Computed values

Formula  System  Method  Remark  Segregation energy from layer 6 to layer 4, negative if favorable [eV]
clean InN(0001)-(2×2) with In adatoms  neutral Sb atom on N's site, 1.30 nm² surface cell  r2SCAN+rVV10  this method missed its lab check; includes a rearrangement of the surface  -0.51